Relaxed structures from a DFT study of As on Ga's site near the interface of Al2O3 on In0.5Ga0.5As(110)

They can include metastable forms and reference structures, such as a clean host or a free molecule. Learned potentials proposed many of the starting structures, and made any amorphous part.

A periodic cell (Al60As55Ga29H4In24O90), relaxed in HSE06:
262
Lattice="11.849 0 0 0 12.4576 0 0.4713 -0.3127 30.4117" pbc="T T T"
As 1.592 3.949 0.228
As 7.628 7.787 0.239
As 1.643 8.035 0.21
As 1.606 12.189 0.354
Ga 3.078 5.979 0.535
As 7.654 3.859 0.639
As 9.143 5.817 0.601
Ga 9.09 1.709 0.666
Ga 9.04 9.834 0.651
As 7.754 12.052 0.83
Ga 2.661 1.874 0.914
Ga 2.737 10.088 0.924
H 8.556 12.039 2.117
In 6.143 7.935 2.442
In 0.237 7.981 2.409
In 0.227 3.884 2.455
In 0.166 12.132 2.541
As 4.409 5.984 2.636
As 4.476 10 2.641
As 10.47 1.8 2.679
As 4.384 1.858 2.665
In 5.974 3.924 2.676
As 10.396 5.919 2.702
As 10.447 10.019 2.65
In 5.841 12.184 2.707
As 1.684 8.001 4.625
As 7.601 8.037 4.632
Ga 8.985 1.797 4.697
As 1.688 3.902 4.654
As 7.622 3.874 4.702
Ga 3.096 5.965 4.708
Ga 8.955 5.97 4.748
Ga 3.071 10.066 4.71
Ga 8.978 10.1 4.665
As 1.712 12.158 4.671
As 7.582 12.188 4.689
Ga 3.032 1.814 4.751
In 11.937 3.894 6.726
In 6.024 8.043 6.733
In 11.933 8.057 6.694
As 10.341 10.135 6.725
In 0.104 12.195 6.736
As 4.421 1.82 6.8
As 10.354 1.81 6.763
In 6.028 3.887 6.787
As 4.438 5.964 6.77
As 10.354 5.973 6.777
As 4.433 10.119 6.771
In 6.021 12.205 6.798
As 1.659 3.919 8.824
Ga 3.035 5.992 8.803
Ga 8.987 5.994 8.85
As 1.671 8.072 8.775
As 7.624 8.069 8.807
Ga 3.044 10.144 8.825
Ga 8.979 10.153 8.795
As 1.675 12.22 8.828
Ga 3.027 1.848 8.856
Ga 8.993 1.835 8.852
As 7.628 3.908 8.855
As 7.613 12.227 8.864
As 4.44 6.004 10.828
As 4.395 1.864 10.923
As 10.333 1.853 10.947
In 6.01 3.916 10.916
In 11.936 3.923 10.93
As 10.348 6.008 10.919
In 6.02 8.082 10.88
In 11.935 8.1 10.859
As 4.442 10.162 10.866
As 10.328 10.174 10.856
In 11.943 12.241 10.917
In 5.994 12.265 10.931
Ga 3.09 6.034 12.876
As 1.726 8.113 12.893
Ga 8.867 10.232 12.857
Ga 3.08 1.878 13.033
Ga 8.94 1.873 13.025
As 7.55 3.946 13.028
As 1.73 3.964 12.977
Ga 8.919 6.007 12.953
As 7.576 8.098 12.976
Ga 3.128 10.18 12.956
As 1.739 12.237 12.968
As 7.513 12.297 13.049
In 11.801 8.138 14.808
As 10.258 10.203 14.831
In 11.87 12.235 14.928
As 10.458 1.928 15.011
As 10.325 6.007 14.972
As 4.358 6.064 14.984
As 4.495 10.231 15.042
In 12.008 4.004 15.062
In 5.997 8.101 15.083
As 4.439 1.91 15.154
In 5.986 3.995 15.16
In 6.165 -0.12 15.357
Ga 2.555 6.36 16.657
Ga 2.749 9.96 16.755
Ga 8.944 10.254 16.906
Ga 2.817 1.994 17.021
As 7.901 3.797 17.006
Ga 8.978 6.006 17.045
As 1.685 12.25 16.962
As 1.066 8.216 17.073
As 7.584 8.066 17.191
Ga 9.592 1.742 17.334
As 1.474 4.187 17.328
As 7.81 -0.057 17.418
O 3.555 6.727 18.241
H 3.475 9.544 18.21
H 7.135 3.869 18.311
O 10.37 10.059 18.267
O 10.749 2.894 18.462
O 9.948 5.612 18.843
O 3.409 1.543 18.905
O 10.503 0.563 18.973
O 4.975 4.198 19.105
Al 11.306 4.5 19.084
Al 11.024 11.422 19.169
Al 2.123 0.221 19.305
Al 3.819 5.454 19.396
Al 3.863 8.078 19.354
Al 7.072 8.554 19.619
O 5.269 9.177 19.56
Al 9.768 9.213 19.722
O 8.081 9.982 19.67
O 0.814 11.277 19.759
Al 11.164 1.909 19.944
O 8.799 7.773 19.863
Al 4.02 2.825 19.966
O 6.3 11.704 20.064
O 1.11 1.463 20.248
O 2.796 4.239 20.215
Al 9.004 6.141 20.25
O 3.255 11.348 20.188
O 2.294 8.455 20.288
O 5.939 2.438 20.404
Al 6.238 4.158 20.358
O 0.701 5.815 20.4
O 4.557 6.729 20.402
Al 4.92 10.717 20.354
O 7.35 5.512 20.504
Al 1.93 10.185 20.506
Al 6.334 0.816 20.748
O 10.935 3.71 20.731
O 11.307 8.658 20.661
O 10.1 10.857 20.729
Al 8.12 11.329 20.727
Al 0.806 7.505 20.875
O 8.065 0.664 21.091
O 6.748 8.068 21.392
Al 1.666 4.753 21.474
Al 5.907 6.484 21.543
O 3.553 2.274 21.65
O 10.666 1.307 21.654
Al 1.863 1.923 21.763
O 5.406 4.672 21.849
O 9.837 6.056 21.862
Al 11.22 10.069 21.944
O 5.25 0.543 22.053
O 1.235 10.074 22.125
O 5.023 10.302 22.108
Al 9.019 1.551 22.223
Al 10.224 4.33 22.234
O 7.785 10.625 22.366
O 1.143 3.332 22.487
Al 6.507 9.373 22.542
O 8.756 3.277 22.617
O 2.619 5.57 22.709
O 0.586 7.199 22.696
O 1.427 0.639 22.93
Al 11.478 0.556 23.027
Al 4.834 2.102 22.973
Al 10.652 7.275 22.999
O 5.181 6.735 23.122
O 10.465 9.009 23.172
O 11.054 11.377 23.238
Al 4.79 11.735 23.213
Al 4.319 5.169 23.301
O 8.958 0.589 23.704
O 11.151 4.52 23.704
Al 2.007 9.8 23.683
O 2.9 8.306 23.828
O 6.458 2.098 23.876
Al 1.963 6.747 23.918
Al 7.977 11.539 23.91
O 4.295 3.553 24.008
O 4.105 0.866 24.133
Al 7.605 3.428 24.128
O 3.261 11.021 24.092
O 6.187 8.837 24.165
O 6.28 11.824 24.165
O 11.197 1.694 24.336
Al 0.475 3.136 24.265
Al 2.363 0.732 24.44
Al 4.543 7.774 24.374
O 10.137 6.824 24.614
Al 10.746 10.199 24.56
O 6.926 4.865 24.697
O 2.081 2.393 24.922
O 3.615 6.154 24.889
O 0.732 9.894 24.855
O 8.9 10.443 24.904
Al 9.532 1.427 25.225
Al 6.004 0.79 25.266
Al 11.238 5.454 25.271
O 8.836 3.058 25.363
O 0.912 6.518 25.401
Al 3.711 2.947 25.549
O 12.094 3.954 25.827
O 7.722 0.611 25.944
Al 6.584 8.617 25.884
Al 3.386 11.202 25.909
O 2.097 -0.042 25.989
O 7.542 7.123 26.101
O 4.845 8.303 26.082
Al 9.296 7.132 26.153
O 4.997 1.933 26.323
Al 6.851 5.435 26.326
O 10.815 10.545 26.328
O 4.976 11.66 26.286
Al 3.777 5.758 26.627
O 3 4.125 26.713
Al 0.727 10.177 26.677
Al 9.004 10.275 26.708
O 10.184 5.721 26.756
O 2.591 9.907 26.76
O 10.121 1.543 26.87
O 7.159 9.958 26.874
O 5.362 5.587 27.085
O 9.503 8.566 27.14
Al 9.018 3.215 27.164
Al 1.32 3.807 27.21
Al 1.169 6.96 27.173
O 2.905 7.122 27.408
O 0.433 8.545 27.439
Al 3.755 8.717 27.446
O 7.726 4.435 27.54
Al 1.781 0.49 27.736
Al 7.928 0.479 27.698
Al 5.788 10.867 27.655
O 0.954 2.116 27.792
O 0.777 5.365 27.94
O 9.081 11.607 27.942
O 0.533 11.651 27.915
Al 4.951 1.324 28.067
Al 11.096 2.003 28.245
O 6.298 0.004 28.288
O 3.378 0.678 28.291
O 8.082 2.113 28.263
O 10.422 3.644 28.311
Al 10.872 5.388 28.428
Al 10.786 8.523 28.406
O 4.782 9.693 28.423
Al 10.743 11.619 28.714
Al 6.967 3.398 28.859
O 5.446 2.671 29.003
O 10.813 6.976 29.063
O 10.607 9.964 29.421
O 10.7 0.818 29.49
H 4.629 5.647 29.804

A periodic cell (Al60As55Ga29H4In24O90), relaxed in HSE06:
262
Lattice="11.849 0 0 0 12.4576 0 0.4713 -0.3127 30.4117" pbc="T T T"
As 1.68 3.939 0.215
As 7.7 7.809 0.171
As 1.727 8.036 0.198
As 1.68 12.221 0.322
As 9.191 5.835 0.505
Ga 3.154 5.97 0.519
Ga 9.146 1.682 0.643
As 7.722 3.86 0.585
Ga 9.101 9.848 0.646
Ga 2.814 10.111 0.846
As 7.797 12.045 0.838
Ga 2.765 1.889 0.906
H 8.6 12.043 2.125
In 0.311 3.883 2.424
In 0.316 8.007 2.385
In 6.206 7.959 2.408
In 0.24 12.153 2.506
As 10.531 1.815 2.649
As 10.473 5.93 2.606
As 4.483 6.003 2.619
As 4.536 10.02 2.587
As 10.517 10.038 2.632
As 4.478 1.887 2.66
In 6.067 3.958 2.656
In 5.9 12.198 2.718
As 1.751 3.938 4.637
As 1.745 8.027 4.608
As 7.675 8.068 4.588
As 1.781 12.193 4.638
Ga 9.056 1.824 4.674
Ga 3.102 1.853 4.732
As 7.697 3.904 4.686
Ga 3.164 5.997 4.693
Ga 9.027 5.998 4.684
Ga 3.134 10.094 4.662
Ga 9.052 10.133 4.651
As 7.652 12.216 4.684
As 10.42 1.853 6.74
In 0.153 3.939 6.711
As 10.413 6.016 6.731
In 0.148 8.097 6.683
In 6.092 8.084 6.696
As 4.498 10.158 6.719
As 10.409 10.178 6.711
In 0.174 12.24 6.708
As 4.484 1.866 6.786
In 6.091 3.934 6.768
As 4.501 6.009 6.756
In 6.081 12.248 6.786
Ga 3.093 1.905 8.848
Ga 9.052 1.892 8.827
As 1.722 3.976 8.809
As 7.684 3.964 8.837
Ga 3.096 6.05 8.794
Ga 9.045 6.048 8.82
As 1.728 8.126 8.766
As 7.682 8.122 8.778
Ga 3.106 10.197 8.771
Ga 9.039 10.207 8.782
As 1.739 12.276 8.8
As 7.673 12.282 8.849
As 4.484 6.069 10.83
As 4.502 10.226 10.799
As 10.385 10.235 10.843
As 4.453 1.933 10.923
As 10.393 1.927 10.914
In 6.069 3.992 10.909
In 11.997 3.993 10.914
As 10.404 6.074 10.899
In 6.075 8.14 10.854
In 11.992 8.161 10.859
In 6.051 12.331 10.918
In 11.994 12.31 10.884
Ga 8.924 10.292 12.848
Ga 3.126 6.107 12.885
As 1.766 8.189 12.903
Ga 3.168 10.256 12.867
As 1.766 12.306 12.943
As 7.594 -0.076 13.017
Ga 3.12 1.942 13.033
Ga 8.994 1.966 12.988
As 1.77 4.031 12.975
As 7.617 4.044 13.017
Ga 9.005 6.106 12.965
As 7.623 8.167 12.957
In 11.861 -0.146 14.886
In 11.933 8.279 14.915
As 10.276 10.259 14.852
As 4.584 10.351 14.88
As 10.467 2.014 14.995
As 4.393 6.13 14.994
As 10.419 6.135 15.009
In 6.013 8.181 15.049
In 6.02 4.056 15.129
In 12.039 4.078 15.059
As 4.463 1.979 15.161
In 6.223 -0.036 15.301
Ga 2.612 6.468 16.691
Ga 3.001 10.289 16.725
As 1.647 -0.073 16.908
Ga 8.917 10.269 16.912
Ga 2.805 2.069 17.024
As 7.909 3.835 16.993
Ga 8.995 6.035 17.035
As 1.346 8.484 17.12
As 7.566 8.08 17.182
Ga 9.586 1.762 17.318
As 1.485 4.284 17.338
As 7.8 -0.024 17.416
H 3.934 10.364 18.006
H 7.107 3.968 18.272
O 3.569 6.693 18.333
O 10.314 10.023 18.282
O 10.771 2.871 18.458
O 3.375 1.512 18.907
O 9.931 5.595 18.866
O 10.46 0.536 18.989
O 4.94 4.132 19.148
Al 11.288 4.48 19.1
Al 10.954 11.388 19.191
Al 2.077 0.192 19.279
Al 3.754 5.352 19.426
Al 3.831 7.911 19.572
Al 7.016 8.485 19.628
O 5.151 9.071 19.575
Al 9.711 9.159 19.726
O 8.013 9.922 19.678
O 0.764 11.241 19.712
O 8.738 7.718 19.886
Al 11.134 1.875 19.951
Al 3.988 2.753 19.999
O 6.236 11.635 20.048
O 3.176 11.325 20.227
O 1.071 1.417 20.253
O 2.741 4.157 20.259
Al 8.967 6.087 20.274
O 2.264 8.424 20.341
Al 4.837 10.663 20.309
O 5.909 2.372 20.415
Al 6.2 4.09 20.405
O 0.682 5.784 20.444
O 7.312 5.448 20.541
O 4.476 6.572 20.538
Al 1.853 10.161 20.51
Al 6.287 0.744 20.741
O 10.891 3.676 20.74
O 11.258 8.605 20.673
O 10.038 10.797 20.739
Al 8.06 11.257 20.745
Al 0.756 7.465 20.95
O 8.014 0.588 21.098
O 6.667 7.997 21.403
Al 1.62 4.7 21.52
Al 5.888 6.385 21.622
O 10.62 1.262 21.656
O 3.515 2.21 21.676
Al 1.822 1.863 21.77
O 5.397 4.577 21.919
O 9.786 6.005 21.894
Al 11.145 10.002 21.966
O 5.21 0.491 22.054
O 1.161 10.026 22.126
O 4.968 10.245 22.076
Al 8.968 1.489 22.224
Al 10.178 4.275 22.256
O 7.732 10.545 22.377
O 1.091 3.263 22.502
O 8.711 3.216 22.627
Al 6.432 9.313 22.553
O 2.546 5.51 22.774
O 0.523 7.149 22.759
O 1.379 0.579 22.936
Al 11.427 0.496 23.024
Al 4.804 2.047 22.988
Al 10.591 7.204 23.062
O 5.139 6.654 23.189
O 10.408 8.943 23.204
O 10.971 11.323 23.235
Al 4.745 11.674 23.189
Al 4.249 5.106 23.347
O 8.904 0.523 23.701
O 11.109 4.475 23.722
Al 1.961 9.752 23.679
O 6.421 2.031 23.889
O 2.826 8.246 23.856
Al 7.928 11.471 23.918
O 4.256 3.489 24.03
Al 1.881 6.682 24.029
O 4.065 0.811 24.148
Al 7.559 3.365 24.143
O 3.234 10.961 24.068
O 6.229 11.754 24.149
O 6.107 8.786 24.182
O 11.145 1.629 24.335
Al 0.418 3.073 24.266
Al 2.317 0.689 24.441
Al 4.463 7.71 24.413
Al 10.691 10.156 24.577
O 6.888 4.803 24.719
O 10.07 6.745 24.668
O 0.683 9.913 24.835
O 2.038 2.342 24.941
O 3.526 6.105 24.936
O 8.845 10.373 24.919
Al 9.479 1.35 25.225
Al 5.96 0.705 25.274
Al 11.195 5.384 25.325
O 8.792 2.983 25.376
O 0.824 6.452 25.516
Al 3.695 2.874 25.566
O 12.022 3.853 25.837
O 7.683 0.518 25.937
Al 6.515 8.546 25.902
Al 3.385 11.164 25.879
O 2.072 -0.102 25.982
O 7.483 7.061 26.137
O 4.779 8.231 26.117
Al 9.236 7.035 26.207
O 4.993 1.876 26.34
Al 6.769 5.377 26.342
O 10.761 10.509 26.349
O 4.971 11.616 26.282
Al 0.729 10.2 26.641
O 2.985 4.038 26.72
Al 3.669 5.715 26.68
O 2.588 9.888 26.726
Al 8.946 10.203 26.72
O 10.095 5.596 26.809
O 10.072 1.422 26.867
O 7.108 9.879 26.895
O 5.276 5.54 27.088
Al 8.964 3.172 27.168
Al 1.31 3.681 27.162
O 9.476 8.489 27.172
O 0.478 8.633 27.41
O 7.653 4.375 27.549
Al 0.995 6.904 27.464
O 2.795 7.067 27.487
Al 3.665 8.661 27.467
Al 1.774 0.426 27.739
Al 7.897 0.411 27.693
Al 5.74 10.804 27.67
O 0.931 2.027 27.788
O 0.512 11.621 27.9
O 0.791 5.135 27.994
O 9.025 11.526 27.964
Al 4.944 1.264 28.078
Al 11.069 1.915 28.205
O 8.027 2.05 28.246
O 6.272 -0.064 28.302
O 3.374 0.616 28.268
O 10.365 3.529 28.323
Al 10.836 8.545 28.337
O 4.713 9.645 28.439
Al 10.889 5.249 28.45
O 11.259 6.938 28.746
Al 10.714 11.569 28.663
Al 6.927 3.335 28.864
O 5.417 2.594 29.056
O 10.624 9.93 29.412
O 10.691 0.751 29.473
H 4.72 5.645 29.803

A periodic cell (Al60As55Ga29H4In24O90, charge -1, net moment 1 μB), relaxed in HSE06:
262
Lattice="11.849 0 0 0 12.4576 0 0.4713 -0.3127 30.4117" pbc="T T T"
As 1.708 3.796 0.211
As 1.799 7.826 0.301
As 1.622 12.096 0.309
As 7.77 3.677 0.545
Ga 3.252 5.731 0.53
As 9.003 5.796 0.478
Ga 8.969 9.929 0.523
Ga 9.176 1.585 0.572
Ga 2.814 10.04 0.786
As 7.729 12.064 0.806
Ga 2.756 1.729 0.902
H 8.519 12.044 2.104
In 6.228 7.928 2.279
In 0.325 3.773 2.417
In 0.194 7.884 2.388
As 10.468 5.774 2.525
As 10.441 9.953 2.531
In 0.212 12.022 2.513
As 10.539 1.707 2.611
In 6.104 3.814 2.585
As 4.56 5.905 2.607
As 4.473 9.907 2.583
As 4.457 1.783 2.665
In 5.86 12.087 2.695
As 7.663 7.955 4.514
Ga 9.051 1.712 4.628
As 1.762 3.837 4.626
As 7.701 3.796 4.649
Ga 3.17 5.898 4.646
Ga 9.05 5.89 4.598
As 1.73 7.931 4.556
Ga 9.037 10.019 4.592
As 1.758 12.101 4.643
Ga 3.095 1.751 4.734
Ga 3.098 10.005 4.664
As 7.631 12.101 4.657
In 0.14 7.992 6.638
In 6.101 7.982 6.641
As 10.406 1.754 6.718
In 0.139 3.848 6.68
In 6.092 3.836 6.724
As 4.498 5.914 6.723
As 10.392 5.92 6.691
As 4.492 10.053 6.715
As 10.393 10.071 6.673
In 0.151 12.137 6.706
As 4.486 1.763 6.78
In 6.081 12.141 6.767
As 1.72 8.028 8.73
Ga 3.079 1.81 8.827
Ga 9.047 1.796 8.811
As 1.707 3.881 8.786
As 7.676 3.869 8.81
Ga 3.093 5.952 8.763
Ga 9.038 5.955 8.785
As 7.669 8.03 8.751
Ga 3.103 10.097 8.777
Ga 9.038 10.107 8.754
As 1.729 12.175 8.797
As 7.669 12.183 8.838
As 4.484 5.981 10.803
In 6.072 8.057 10.839
In 11.985 8.07 10.819
As 4.485 10.135 10.834
As 10.376 10.146 10.831
As 4.438 1.84 10.903
As 10.382 1.828 10.917
In 6.058 3.891 10.876
In 11.985 3.902 10.895
As 10.388 5.984 10.876
In 6.041 12.24 10.9
In 11.994 12.214 10.89
Ga 8.918 10.222 12.844
Ga 3.135 6.026 12.861
Ga 8.964 6 12.927
As 1.759 8.101 12.868
Ga 3.165 10.169 12.929
Ga 3.117 1.872 13.019
Ga 8.989 1.861 13.005
As 7.597 3.935 12.992
As 1.763 3.958 12.956
As 7.617 8.09 12.951
As 1.771 12.227 12.958
As 7.557 12.286 13.021
In 11.827 8.137 14.785
As 10.286 10.209 14.843
In 11.909 12.239 14.938
As 10.487 1.93 15.012
In 12.037 4.011 15.048
As 10.341 6.013 14.973
As 4.406 6.073 14.971
As 4.529 10.234 15.017
As 4.476 1.919 15.14
In 6.034 3.998 15.126
In 6.048 8.114 15.077
In 6.201 -0.112 15.327
Ga 2.596 6.359 16.651
Ga 2.782 9.978 16.74
Ga 8.955 10.293 16.923
Ga 2.853 2.022 17.019
As 7.927 3.828 16.999
As 1.104 8.225 17.044
As 1.735 12.272 16.96
Ga 8.987 6.047 17.069
As 7.593 8.111 17.223
As 1.499 4.2 17.306
As 7.807 -0.028 17.411
Ga 9.615 1.777 17.35
O 3.575 6.755 18.247
H 3.5 9.565 18.192
H 7.11 3.888 18.27
O 10.336 10.12 18.324
O 10.79 2.951 18.469
O 3.421 1.573 18.922
O 9.933 5.657 18.872
O 10.489 0.616 18.99
O 5.007 4.236 19.126
Al 11.307 4.564 19.134
Al 10.983 11.472 19.25
Al 2.117 0.252 19.316
Al 3.856 5.496 19.412
Al 3.846 8.117 19.363
O 5.263 9.206 19.563
Al 7.053 8.598 19.689
Al 9.733 9.256 19.767
O 8.063 10.026 19.778
O 0.797 11.336 19.776
O 8.768 7.806 19.892
Al 11.158 1.961 19.962
Al 4.035 2.866 19.973
O 6.296 11.735 20.1
O 1.111 1.519 20.246
O 2.792 4.282 20.169
O 3.232 11.363 20.194
O 0.642 5.814 20.313
Al 8.998 6.179 20.294
O 2.245 8.49 20.263
O 5.961 2.47 20.425
Al 6.245 4.192 20.405
O 4.556 6.783 20.426
Al 4.911 10.747 20.356
O 7.347 5.55 20.546
Al 1.889 10.219 20.536
O 11.265 8.713 20.664
Al 6.329 0.842 20.787
O 10.876 3.726 20.756
Al 0.738 7.525 20.816
O 10.086 10.904 20.813
Al 8.112 11.337 20.888
O 8.052 0.679 21.169
Al 1.654 4.801 21.421
O 6.724 8.129 21.467
Al 5.89 6.534 21.594
O 10.676 1.296 21.663
O 3.558 2.369 21.668
Al 1.872 1.992 21.755
O 5.376 4.714 21.857
O 9.821 6.072 21.905
O 5.177 0.581 22.037
Al 11.177 10.064 22.029
O 4.99 10.316 22.094
O 1.185 10.108 22.154
Al 9.043 1.536 22.283
Al 10.185 4.341 22.274
O 1.134 3.405 22.454
O 7.78 10.695 22.529
O 2.62 5.628 22.618
O 0.542 7.205 22.59
Al 6.49 9.454 22.633
O 8.755 3.254 22.676
O 1.479 0.67 22.892
Al 11.541 0.544 22.997
Al 4.832 2.143 22.998
Al 10.661 7.245 23.111
O 5.176 6.729 23.188
Al 4.705 11.747 23.163
Al 4.259 5.197 23.293
O 10.48 8.996 23.282
O 11.054 11.396 23.326
O 11.096 4.502 23.741
Al 1.934 9.82 23.728
O 9.014 0.646 23.808
O 2.829 8.332 23.791
O 6.44 2.076 23.897
Al 1.888 6.748 23.863
O 4.316 3.605 24.041
O 4.093 0.888 24.145
O 3.207 11.037 24.073
O 6.144 11.782 24.139
Al 7.647 3.332 24.206
O 6.08 8.854 24.218
Al 7.892 11.693 24.195
O 11.338 1.732 24.281
Al 0.509 3.243 24.265
Al 2.349 0.833 24.44
Al 4.44 7.78 24.384
O 10.012 6.762 24.68
Al 10.709 10.228 24.676
O 7.046 4.786 24.804
O 2.098 2.499 24.874
O 3.491 6.186 24.865
O 0.68 9.948 24.945
O 8.897 10.478 25.009
O 0.797 6.42 25.147
Al 9.823 1.474 25.211
Al 5.801 0.717 25.278
Al 11.22 5.457 25.334
O 8.935 2.984 25.447
Al 3.694 3.063 25.598
O 7.513 0.383 25.857
O 12.009 3.92 25.895
Al 6.454 8.571 25.923
Al 3.336 11.236 25.872
O 2.113 0.049 25.972
O 4.725 8.249 26.119
Al 9.173 7.027 26.204
O 7.417 7.097 26.155
O 4.911 11.686 26.312
O 4.912 1.956 26.351
Al 6.696 5.431 26.356
O 10.768 10.465 26.549
Al 3.537 5.845 26.625
O 2.884 4.163 26.746
O 2.596 9.937 26.732
O 10.305 1.037 26.794
Al 0.763 10.139 26.776
Al 8.874 10.183 26.783
O 10.035 5.605 26.865
O 7.045 9.896 26.904
O 5.149 5.529 26.957
Al 8.936 3.508 27.151
O 9.435 8.463 27.177
Al 1.237 3.815 27.282
Al 3.662 8.713 27.478
Al 7.849 0.455 27.579
O 7.572 4.525 27.644
O 2.793 7.139 27.616
Al 1.773 0.515 27.722
O 0.548 8.638 27.692
Al 5.713 10.872 27.689
O 0.92 2.103 27.806
O 8.896 11.544 27.943
O 0.593 11.651 27.885
O 8.069 2.135 28.006
Al 4.903 1.317 28.082
Al 11.035 1.894 28.129
O 10.382 3.526 28.221
O 0.745 5.255 28.194
O 6.245 0.016 28.295
O 3.346 0.67 28.349
Al 10.766 8.586 28.366
Al 10.675 11.606 28.385
Al 1.147 7.07 28.463
O 4.687 9.707 28.461
Al 10.808 5.32 28.579
Al 6.962 3.299 28.87
O 11.162 7.028 29.018
O 5.431 2.621 29.052
O 10.535 10.03 29.34
O 10.661 0.73 29.393
H 4.762 5.517 29.772
As 7.958 7.749 30.388
